Calculated properties

At the DD-r²SCAN level, Zr_Sc–Al_Sc in C-type scandium oxide (lowest-energy structure taken separately for each charge) (remark: not checked against measurements) shows a transition level ε(-/0) measured from the VBM of 5.82 eV, a pressure derivative of the (0/-1) level position above the valence-band maximum of 17 meV/GPa and a pressure coefficient of EC − ε(0/-1) of -9 meV/GPa.
At the r²SCAN with HSE06 band edges level, Fe_Al in InAlP2 in P-4m2, no. 115 (remark: less sure for a partly filled d or f shell; this method missed its lab check) shows a transition level ε(-/0) measured from the VBM of 1.11 eV and a transition level ε(-/0) measured down from the CBM of 1.15 eV.
At the r²SCAN+rVV10 on r²SCAN geometries level, interstitial Ti in amorphous HfSiO4 (mean of per-cell minimum-energy sites) (remark: not checked against measurements; a learned potential made the glass) shows a transition level ε(3+/4+) measured from the VBM of 1.88 eV, a transition level ε(2+/3+) measured from the VBM of 2.57 eV and a transition level ε(0/2+) measured from the VBM of 3.54 eV.
According to r²SCAN+rVV10 with HSE06 band edges, Nb_Zn in MgZnSe2 in P-4m2, no. 115 (atomically ordered alloy) (remark: less sure for a partly filled d or f shell; the host's gap may be too narrow) has a transition level ε(+/2+) measured from the VBM of 0.81 eV, a transition level ε(+/2+) measured down from the CBM of 2.13 eV, a transition level ε(0/+) measured from the VBM of 2.48 eV and a transition level ε(0/+) measured down from the CBM of 0.47 eV.
According to DD-r²SCAN, Rh on Ga's site in zinc-blende GaAs in F-43m (net spin 0 μB at charge +2 and 1 μB at charge +1) has a transition level ε(+/2+) measured from the VBM of 0.03 eV and a transition level ε(+/2+) measured down from the CBM of 1.32 eV.
According to DD-r²SCAN, Ge on Al's site next to a vacancy of Al in alpha-Al2O3 in R-3c (in its lowest form at each charge) (remark: not checked against measurements) has a transition level ε(2-/-) measured from the VBM of 2.66 eV, a pressure derivative of the (-1/-2) level position above the valence-band maximum of 4 meV/GPa and a pressure coefficient of EC − ε(-1/-2) of 46 meV/GPa.
At the r²SCAN+rVV10 on r²SCAN geometries level, an extra Sn atom in amorphous Zr2Al2O7 (mean over cells' lowest sites) (remark: not checked against measurements; a learned potential made the glass; charge or spin leaves the guest in some cells; a charge between them is left out, as it didn't stay on the guest) shows a transition level ε(0/2+) measured from the VBM of 3.19 eV.
At the DD-r²SCAN level, Zr_Y–Ge_Y in cubic yttrium oxide in Ia-3, no. 206 (lowest-energy structure taken separately for each charge) (remark: its two charges lie on unlike sites or axes; not checked against measurements) shows a transition level ε(-/0) measured from the VBM of 5.48 eV, a pressure derivative of the (0/-1) level position above the valence-band maximum of 26 meV/GPa and a pressure coefficient of EC − ε(0/-1) of 3 meV/GPa.
According to r2SCAN meta-GGA, Cd on Mg's site in MgO in Fm-3m (net spin 1 μB at charge +1 and 0 μB at charge 0) (remark: one charge would lose its carrier to a band; this method missed its lab check) has a transition level ε(0/+) measured from the VBM of -0.05 eV and a transition level ε(0/+) measured down from the CBM of 5.74 eV.
At the r²SCAN+rVV10 + SOC level, Cl on an inner site of S in free-standing monolayer TiS3 (remark: depends on the cell's size; a carrier spreads over the cell; such values missed their lab check) shows a transition level ε(0/+) measured from the VBM of 0.20 eV, a transition level ε(0/+) measured down from the CBM of 0.32 eV and a (+1/0) charge transition level relative to the vacuum level of -5.39 eV.
At the HSE06 hybrid DFT level, Bi_Mg in MgZn7Se8 in F-43m, no. 216 (atomically ordered alloy) (remark: spin-orbit coupling matters here, and is left out; the host's gap may be too narrow) shows a transition level ε(0/+) measured from the VBM of 2.18 eV and a transition level ε(0/+) measured down from the CBM of 0.31 eV.
At the r²SCAN with HSE06 band edges level, Au on Ca's site in CaF2 in Fm-3m (remark: spin-orbit coupling matters here, and is left out; less sure for a partly filled d or f shell; an unsure finite-size correction; the host's gap may be too narrow; this method missed its lab check) shows a transition level ε(3-/-) measured from the VBM of 6.97 eV and a transition level ε(3-/-) measured down from the CBM of 2.47 eV.
According to r²SCAN+rVV10 with HSE06 band edges, Ti_i in Mg3CdTe4 in P-43m, no. 215 (atomically ordered alloy) (remark: a lower state may be missing; spin-orbit coupling matters here, and is left out; less sure for a partly filled d or f shell; the host's gap may be too narrow) has a transition level ε(+/2+) measured from the VBM of 1.27 eV, a transition level ε(+/2+) measured down from the CBM of 1.48 eV, a transition level ε(0/+) measured from the VBM of 2.73 eV and a transition level ε(0/+) measured down from the CBM of 0.02 eV.
At the r2SCAN meta-GGA level, interstitial Ni in amorphous La2Si2O7 (mean of per-cell minimum-energy sites) (remark: not checked against measurements; a learned potential made the glass) shows a transition level ε(2+/3+) measured from the VBM of 0.49 eV, a transition level ε(+/2+) measured from the VBM of 2.07 eV, a transition level ε(0/+) measured from the VBM of 3.20 eV and a transition level ε(-/0) measured from the VBM of 4.13 eV.
According to r²SCAN with HSE06 band edges, Sn_Mg in MgZnO2 in Pmc21, no. 26 (atomically ordered alloy) (remark: an unsure finite-size correction; a charge may not be stable; the host's gap may be too narrow) has a transition level ε(+/2+) measured from the VBM of 2.71 eV and a transition level ε(+/2+) measured down from the CBM of 1.15 eV.
According to r2SCAN meta-GGA, C_Si–B_Si in 4H-silicon carbide (lowest-energy structure taken separately for each charge) (remark: the pair may not be bound; its two charges lie on unlike sites or axes; not checked against measurements) has a transition level ε(-/0) measured from the VBM of 0.56 eV, a pressure derivative of the (0/-1) level position above the valence-band maximum of -16 meV/GPa and a pressure coefficient of EC − ε(0/-1) of 18 meV/GPa.
At the r2SCAN meta-GGA level, N_O in tetragonal germanium dioxide (total magnetic moment 0 μB for q = +5 and 1 μB for q = +4, metastable configuration at q = +4) (remark: it has rearranged away from the named sites; the same atoms are lower as another defect; an unsure charge correction; this method missed its lab check) shows a transition level ε(4+/5+) measured from the VBM of 1.27 eV and a transition level ε(4+/5+) measured down from the CBM of 1.23 eV.
At the r²SCAN+rVV10 with HSE06 band edges level, Cr_i in antimonselite (antimony selenide) (remark: a lower state may be missing; less sure for a partly filled d or f shell) shows a transition level ε(2+/3+) measured from the VBM of 0.85 eV, a transition level ε(2+/3+) measured down from the CBM of 0.56 eV, a transition level ε(-/2+) measured from the VBM of 1.03 eV and a transition level ε(-/2+) measured down from the CBM of 0.39 eV.
According to G₀W₀@r²SCAN + r²SCAN relaxation energies, Pt_i in HZO in P-1, no. 2 (atomically ordered alloy) (remark: a lower state may be missing; spin-orbit coupling matters here, and is left out; less sure for a partly filled d or f shell; an unsure finite-size correction; the host's gap may be too narrow; not converged with the cell's size; not checked against measurements) has a transition level ε(2+/4+) measured from the VBM of 0.68 eV.
According to r2SCAN meta-GGA, Li_i–Sn_Si in α-quartz silica in P3221, no. 154 (lowest-energy structure taken separately for each charge) (remark: not checked against measurements) has a transition level ε(0/+) measured from the VBM of 3.83 eV, a pressure derivative of the (+1/0) level position above the valence-band maximum of 98 meV/GPa and a pressure coefficient of EC − ε(+1/0) of -5 meV/GPa.
At the DD-r²SCAN level, Mg_Ga–Ca_Ga in wurtzite gallium nitride (lowest-energy structure taken separately for each charge) (remark: not checked against measurements) shows a transition level ε(-/0) measured from the VBM of 0.68 eV, a pressure derivative of the (0/-1) level position above the valence-band maximum of -3 meV/GPa and a pressure coefficient of EC − ε(0/-1) of 40 meV/GPa.
At the r²SCAN with HSE06 band edges level, Sn on Mg's site in MgZn3Se4 in P-43m (an ordered alloy) (remark: the host's gap may be too narrow) shows a transition level ε(+/2+) measured from the VBM of 1.32 eV, a transition level ε(+/2+) measured down from the CBM of 1.32 eV, a transition level ε(0/+) measured from the VBM of 1.74 eV and a transition level ε(0/+) measured down from the CBM of 0.90 eV.
At the HSE06 hybrid DFT level, V_O–W_Hf in m-hafnium oxide (O site with 3 Hf at avg. 2.08 Å, spin moment 2 μB for charge +2 and 1 μB for charge +1, metastable state at charges +2 and +1) shows a transition level ε(+/2+) measured from the VBM of 3.40 eV and a transition level ε(+/2+) measured down from the CBM of 2.32 eV.
According to DD-RSH-CAM, Ir on Ti's site in tetragonal PbTiO3 in P4mm (remark: spin-orbit coupling matters here, and is left out; less sure for a partly filled d or f shell; a lower state may be missing; a charge may not be stable) has a transition level ε(2-/-) measured from the VBM of 3.06 eV, a transition level ε(2-/-) measured down from the CBM of 0.80 eV, a transition level ε(3-/2-) measured from the VBM of 3.18 eV and a transition level ε(3-/2-) measured down from the CBM of 0.68 eV.